Computed values

At the r2SCAN+rVV10 level, Nb_5 cluster on the clean GaN(101̄0) surface (lowest form found, unreacted with the surface) (remark: this method missed its lab check; a larger cell may hold a lower, longer shape; rests on an intact structure that is metastable against reacting with the surface) shows an energy to split into adsorbed clusters of 3 and 2 atoms of 1.77 eV.

According to r²SCAN, an O atom (neighbours Ga at 1.90 Å (which has 3 O), Ga at 1.90 Å (4 O), In at 2.18 Å (5 O), In at 2.53 Å (6 O); 3.23 Å from the defect) at an O vacancy with one H 3.4 Å away (charge 0; as H on metal; the missing O was bonded to 1 Ga and 3 Zn; the metals nearest to the vacant site are Zn at 1.7 Å, Ga at 1.8 Å, Zn at 2.0 Å, In at 3.2 Å and Ga at 3.5 Å) in amorphous In-Ga-Zn-O (In:Ga:Zn = 3:2:1) (remark: not checked against measurements; a learned potential made the glass; this form is never the stable one in HSE06) has an isotropic ¹⁷O hyperfine coupling of -35.4 MHz, a principal ¹⁷O hyperfine value (smallest in size) of -22.8 MHz, a principal ¹⁷O hyperfine value (middle in size) of -22.8 MHz and a principal ¹⁷O hyperfine value (largest in size) of -60.6 MHz.

At the CCSD(T)//ωB97X-D3(BJ) level, the reaction of Ti(CH₃)Cl₃ with SiH₂Cl₂ to form Ti(SiHCl₂)(CH₃)Cl₂ and HCl in the gas phase (remark: not checked against measurements) shows a reaction enthalpy at 298 K of 184.8 kJ/mol.

At the r²SCAN level, an α-In2Se3-type monolayer of GaInSe3 (Se-Ga-Se-In-Se from the bottom) (the polar form is the one with its fourfold metal below, in a form that is polar, but stacked as AbBaC, on the polar form's lattice) (remark: not checked against measurements) shows an energy relative to the polar form of 5.32 meV per 5-atom cell.

According to harmonic transition-state theory on RPBE//rev-vdW-DF2, the reaction H2O* + O* → 2 OH* on Ru/Si-terminated CsCl-type RuSi(110) precovered with 14.4 Si per nm² (0.97 nm² cell) (remark: the surface itself rearranges; an adsorbed state may be short-lived) has a log10 of the backward rate constant in s⁻¹ (300 °C, per site at unit coverages) of 1.7.

At the LAK with a full core hole on r2SCAN geometries level, an O atom (neighbours Zn at 1.93 Å (which has 4 O), In at 2.05 Å (5 O), In at 2.13 Å (6 O)) in amorphous In-Zn mixed oxide with a molar In-to-Zn ratio of 5:1 (defect-free, quenched sample 5, 1 eV broadening, energy scale calibrated to ZnO's measured peak) (remark: not checked against measurements; a learned potential made the glass) shows a peak cross-section of the O K-edge absorption (1st of 3 peaks) of 1.02 Mb, a peak cross-section of the O K-edge absorption (2nd of 3 peaks) of 0.66 Mb and a peak cross-section of the O K-edge absorption (3rd of 3 peaks) of 0.59 Mb.

According to r2SCAN with HSE06 band edges, a Bi-on-P substitution (BiP) in ordered In₀.₅Al₀.₅P in P4̄m2, #115 has a highest stable charge of 1 e and a lowest stable charge of 0.00 e.

According to r²SCAN, a Zn atom (bonded to 4 O; 3.38 Å from the defect) at an O vacancy (charge 0; the missing O was bonded to 1 Ga and 3 Zn; nearest metals Ga at 1.6 Å, Zn at 1.7 Å, Zn at 1.9 Å, Zn at 2.4 Å and Zn at 3.4 Å) in amorphous In-Ga-Zn-O (In:Ga:Zn = 2:1:3) (remark: not checked against measurements; a learned potential made the glass; with the core hole its sign may differ) has an initial-state Zn 1s binding-energy shift (relative to its element's mean in the defect-free film) of -0.29 eV and an initial-state Zn 1s binding-energy shift (relative to the same atom without the defect) of -0.06 eV.

According to transition-state theory on rev-vdW-DF2//r2SCAN+rVV10, the reaction Zn-O-H* + GaMe3 → Zn-O-GaMe2* + CH4 (next cycle's ligand exchange; following O-H* + ZnMe2 → O-ZnMe* + CH4 and then O-ZnMe* + H2O → O-Zn(OH)* + CH4; the grafted Zn is bonded to one O and one OH of the surface) on OH-terminated α-cristobalite SiO₂(101) with 4.9 OH nm⁻² as single silanols (1.63 nm² cell) (remark: r2SCAN+rVV10 missed its lab check on barriers; a higher saddle may lie on the way; a lower path may exist) has a log10 of the rate of crossing the barrier in s⁻¹ (from the gas at 1 Torr, per free site, 100 °C) of -0.5, a log10 of the rate of crossing the barrier in s⁻¹ (from the gas at 1 Torr, per free site, 200 °C) of -0.3, a log10 of the rate of crossing the barrier in s⁻¹ (from the gas at 1 Torr, per free site, 300 °C) of -0.2, a log10 of the rate of crossing the barrier in s⁻¹ (from the gas at 1 Torr, per free site, 400 °C) of -0.1, a log10 of the rate constant of crossing the barrier in s⁻¹ (from the adsorbed state, 100 °C) of 1.0 and a log10 of the rate constant of crossing the barrier in s⁻¹ (from the adsorbed state, 200 °C) of 3.4.

At the optB86b-vdW level, a bilayer of HfSSe (S-Hf-Se from the bottom) on SnS2 in AbC AcB stacking (sites lettered from the bottom, anions in capitals, strained to a common lattice) (remark: not checked against measurements) shows an electrostatic potential step (vacuum above minus below) of 53.6 mV, an interlayer shear mode of rigid layers of 13.6 cm-1 and an interlayer breathing mode of rigid layers of 30.6 cm-1.

At the r2SCAN+rVV10//rev-vdW-DF2 level, the AlCl₃/CoAl(110) adsorption system (Al/Co-terminated, precovered with 17.6 Co atoms nm⁻²) (0.91 nm² cell) (remark: the same calculation in rev-vdW-DF2 missed its lab check on clean surfaces; the energy of spin polarization is rev-vdW-DF2's; an adsorbed state may be short-lived; it may split as it lands; the slab's lower magnetic state isn't used) shows an adsorption energy (negative if bound) of -2.77 eV.

At the r2SCAN+rVV10 level, the reaction O-H* + SiH(NMe2)3 → O-SiH(NMe2)2* + HNMe2 (first ligand exchange) on Ge(100)-(2×1):OH,H with one OH and one H per dimer and the OH groups aligned along one side of the row (1.28 nm² cell) shows a H-N distance at the transition state (a bond that the reaction forms) of 1.05 Å, a Si-O distance at the transition state (a bond that the reaction forms) of 2.47 Å, a O-H distance at the transition state (a bond that the reaction breaks) of 1.64 Å, a Si-N distance at the transition state (a bond that the reaction breaks) of 1.88 Å and a lower bound on the transition state's imaginary frequency of 100 cm-1.

According to r²SCAN, an In atom (neighbours O at 2.03, 2.11, 2.14, 2.20 and 2.22 Å; nearest metal In at 3.19 Å; 4.32 Å from the defect) at an O vacancy with one H 3.0 Å away (charge 0; as H on metal; the missing O was bonded to 1 In, 1 Ga and 1 Zn; the metals nearest to the vacant site are Zn at 1.7 Å, In at 2.1 Å, Ga at 2.5 Å, Zn at 3.2 Å and Zn at 3.5 Å) in melt-quenched amorphous InGaZnO₄ (quench rate 270 K/ps) (remark: a learned potential made the glass; this form is never the stable one in HSE06) has a net s spin on the atom (in its PAW sphere) of 0.002 electrons, a net p spin on the atom (in its PAW sphere) of 0.001 electrons and a net d spin on the atom (in its PAW sphere) of 0.001 electrons.

At the GGA-PBEsol level, diffusive transport of zirconium along the Rh(111)/TiN(111) coincidence interface (TiN terminated by Ti) (matched at 16:13 surface cells, rotated by 13.9°, TiN strained by -0.4% and -0.4%) (remark: the same calculation in r2SCAN missed its lab check; an idealized interface) shows an energy of the substitutional Zr above the most stable state of Zr there of 0.00 eV.

According to HSE06 ΔSCF on r2SCAN+rVV10 geometries, an O atom (in O2; bonded to O, and to Ga of the surface) of reacted O3 (split into O2 (on As and Ga) and O (on As and Ga)) on clean (110)-oriented In₀.₅Ga₀.₅As surface (coverage 0.69 per nm²) (remark: its lab check passed, but had no case like this; the alloy is an ordered stand-in; other products may be lower; less sure, as electrons probably drifted into a level that the hole pulls down) has a core-level O 1s binding energy (from the vacuum level of the adsorbate-free surface, calibrated to one measured line) of 536.02 eV.

According to rev-vdW-DF2 on r2SCAN+rVV10 geometries, the reaction Nb-O + CH3OH → Nb-OCH3 + H-O of one molecule with one Nb-O bond in a-Nb₂O₅ (at one 3.39 Å bond picked for a low transition state, with the attacked Nb bonded to 5 O, and the leaving O to 2 Nb at angles of 113° and 134° to the bond) (remark: not checked against measurements; a learned potential made the glass; other bonds change too; the search is unsure in glasses with a metal; counted from a lower form of the glass) has an energy of the molecule beside the bond before it reacts (relative to the free gas and the empty glass) of -0.57 eV.

According to transition-state theory on RPBE//r2SCAN+rVV10, the etch step (*Si)2(*SiCl)SiCl + CF3(g) → (*Si)2SiCl(CF3) + *SiCl• (CF3• breaking the Si-Si dimer bond) on Si(100)-2×1 with the dangling bond of every dimer atom saturated by one Cl (1.18 nm² cell) (remark: r2SCAN+rVV10 missed its lab check on barriers; a lower path may exist; semilocal DFT tends to lower or remove radicals' barriers) has a log10 of the rate of crossing the barrier in s⁻¹ (from the gas at 1 Torr, per free site, 25 °C) of -23.3, a log10 of the rate of crossing the barrier in s⁻¹ (from the gas at 1 Torr, per free site, 250 °C) of -12.7 and a log10 of the rate of crossing the barrier in s⁻¹ (from the gas at 1 Torr, per free site, 600 °C) of -6.8.

At the HISS level, V_N near the HfO₂/GaN(0001) interface (1.5 Å into the GaN from interface 1, the Ga face, (0001), of GaN against HfO2, at a site bonded to 4 Ga) (remark: one site in one model; not converged with the cell's size; the same calculation in HSE06 missed its lab check) shows an effective correlation energy U (charge -1) of 1.19 eV and an effective correlation energy U (charge -2) of 0.02 eV.

According to RPBE on r2SCAN+rVV10 geometries, a ferroelectric Pca2_1 HfO₂(001) film sandwiched between W(110) electrodes under short-circuit conditions (8 cation planes thick, bcc W strained to fit the film, abrupt single-domain model, polarization counted from cubic fluorite, with 1 O added for each outermost cation at its top interface, polarized away from the top interface) (remark: the same calculation in HSE06 missed its lab check) has an electron barrier (interface that the polarization points away from) of 1.94 eV, an electron barrier (interface that the polarization points toward) of 2.15 eV, a hole barrier (interface that the polarization points away from) of 2.63 eV and a hole barrier (interface that the polarization points toward) of 2.41 eV.

According to HSE, Ag on Al's site in wurtzite AlN in P63mc (charge -1, spin 1/2, about C3v symmetry, nucleus: Ag with 4 N at 2.14 to 2.18 Å, part of the defect, 2.14 Å from the atom with the most spin) has a net spin on the atom (in its Voronoi cell) of 0.316 electrons, a net s spin on the atom (in its PAW sphere) of -0.005 electrons, a net p spin on the atom (in its PAW sphere) of 0.011 electrons, a net d spin on the atom (in its PAW sphere) of 0.290 electrons and a net f spin on the atom (in its PAW sphere) of 0.001 electrons.

According to HSE06 on r2SCAN geometries, an In atom (bonded to 5 O; to 6 O without the defect; 3.01 Å from the defect) at interstitial H (charge -1; as H on metal; nearest metals In at 1.8 Å, In at 1.9 Å, In at 3.0 Å, In at 3.4 Å and Zn at 3.7 Å) in amorphous In-Zn oxide (In:Zn = 2:1) (remark: such values missed their lab check, which had only other elements; a learned potential made the glass; usually not the lowest form at this charge; includes a lasting rearrangement of the glass; the sign means little, as η is near 1) has a quadrupole coupling C_Q of ¹¹⁵In of -189 MHz.

According to r2SCAN with a full core hole, an O atom (neighbours Ga at 1.80 Å (which has 3 O), Ga at 1.86 Å (4 O), Zn at 1.99 Å (4 O); 2.76 Å from the defect) at an O vacancy (charge +2; the missing O was bonded to 2 Ga and 1 Zn; nearest metals Ga at 2.1 Å, Zn at 2.6 Å, Zn at 3.0 Å, Ga at 3.3 Å and Zn at 3.4 Å) in amorphous Ga-Zn mixed oxide with a molar Ga-to-Zn ratio of 1:5 (remark: such values missed their lab check; a learned potential made the glass) has a shift of the onset of the O K-edge absorption (relative to the same atom without the defect) of -0.53 eV and a shift of the centroid of the O K-edge absorption (relative to the same atom without the defect) of -0.06 eV.

According to HISS, interstitial H near the interface of SiO2 on 4H-SiC(11-20) (1.5 Å into the 4H-SiC from interface 1, bonded to 1 C + 1 Si at charge +1, bonded to 2 Si at charge -1) (remark: one site in one model; the same calculation in HSE06 missed its lab check) has an effective correlation energy U (charge 0) of -0.07 eV.

At the ωB97X-D3(BJ) level, the gas-phase oxidative addition MoHCp(CO)2 + CH3CH2I → MoH(C2H5)CpI(CO)2 shows an activation entropy at 298 K and 1 bar (from separated reactants, singlet path) of -186.3 J/(mol K) and a zero-point contribution to the activation enthalpy (from separated reactants, singlet path) of 0.9 kJ/mol.

At the HSE level, interstitial Li neighboring a Sr-on-Hf substitution (Liᵢ–Sr(Hf)) in m-HfO₂ (net spin 0 μB at charge +1 and 1 μB at charge 0) (remark: one charge is never the lowest (negative U); the carrier changes its orbital on the way; one vibration describes it poorly; the host also self-traps holes; from an extrapolated curve; such barriers missed their lab check, and real ones can be far lower) shows a Marcus capture barrier (hole capture at charge 0) of 0.33 eV.

At the LDA level, a perovskite cell of 8 SrTiO₃ units with co-substitution of 2 Sr by Ba and 2 Ti by Hf (one quasi-random cell, stress-free, space group Cc, pseudocubic axes a ≤ b ≤ c) (remark: not checked against measurements; the cell is polar, so this may be a frozen ferroelectric's response; omits the quantum motion that keeps real SrTiO3 non-polar; includes local shifts around the defects) shows an ionic polarization from formal charges of 15.4 μC/cm².

According to LAK with a full core hole on r2SCAN geometries, an O atom (neighbours Zn at 1.97 Å (which has 4 O), Zn at 2.03 Å (4 O), In at 2.11 Å (5 O), In at 2.31 Å (6 O); 2.23 Å from the defect) at an O vacancy (charge +2; the missing O was bonded to 2 In and 2 Zn; nearest metals Zn at 1.7 Å, In at 2.2 Å, In at 2.3 Å, Zn at 2.9 Å and Zn at 3.2 Å) in amorphous In-Zn mixed oxide with a molar In-to-Zn ratio of 1:2 (remark: such values missed their lab check; a learned potential made the glass) has a shift of the onset of the O K-edge absorption (relative to the same atom without the defect) of -0.10 eV and a shift of the centroid of the O K-edge absorption (relative to the same atom without the defect) of -0.17 eV.

At the PBEsol on HSE06 geometries level, a N-on-O substitution neighboring a Mg-on-Ti substitution (NO–MgTi) in anatase (TiO₂) (charge 0, spin 1/2, about Cs symmetry, nucleus: Mg with 5 O at 1.95 to 2.09 Å, part of the defect, 2.71 Å from the atom with the most spin) shows a quadrupole coupling eQVzz/h of ²⁵Mg of 9.79 MHz and a net spin on the atom (in its Voronoi cell) of 0.000 electrons.

According to r2SCAN ΔSCF on r2SCAN+rVV10 geometries, an S atom (in SH; bonded to H, and to 2 In of the surface) of reacted H2S (split into SH (on In) and H (on O)) on bare bixbyite In2O3(111) (coverage 0.56 per nm²) (remark: its lab check passed, but had no case like this; other products may be lower) has a core-level S 2p3/2 binding energy (from the vacuum level of the adsorbate-free surface, calibrated to one measured line) of 167.36 eV.

According to r2SCAN+rVV10, the etch step *Ta + *OH + HBr(g) → *Ta-Br + H2O(g) (HBr turning OH into H2O) on amorphous Ta₂O₅ surface bearing 4.7 OH per square nanometer (at a site with one Ta that starts bonded to O at 1.86, O at 1.90, O at 1.93, O at 1.97, O at 2.16 and O at 2.17 Å, 1.27 nm² cell) (remark: not checked against measurements; a barrierless path may exist; a higher saddle may lie on the way; one patch of a glass that a learned potential made; the saddle covers only a later part of the step; the surface is metastable, as it has a lower form) has an activation barrier (from the start of the path) of 0.42 eV and a transition-state energy (relative to the separated reactants) of -0.43 eV.

At the r²SCAN level, a Si-on-Hf antisite neighboring a B-on-Si substitution (SiHf–BSi) in hafnon (HfSiO₄) (charge -2, Cs symmetry, local vibrational mode: the 2nd highest of 3, mostly of atoms other than the defect's B, in a phonon gap) shows a share of the mode's kinetic energy (on an O 1.55 Å from the defect's B, the higher in share of 2 such) of 0.41, a share of the mode's kinetic energy (on an O 1.55 Å from the defect's B, the lower in share of 2 such) of 0.41, a share of the mode's kinetic energy (on the defect's B) of 0.05 and a share of the mode's kinetic energy (on a nearby Si) of 0.04.

According to HSE, V_O–N complex near the a-Al₂O₃/a-InGaZnO₄ interface (1.4 Å into the amorphous Al2O3 from interface 2) (remark: one site in one model; shallow levels aren't counted; the passivant doesn't stay bonded at the defect; includes a wider rearrangement of the stack; a more oxidized form may be more stable; a charge that is stable in HSE06 wasn't tried in r2SCAN) has a stable charge with the Fermi level at the VBM of amorphous InGaZnO4 of 5 e.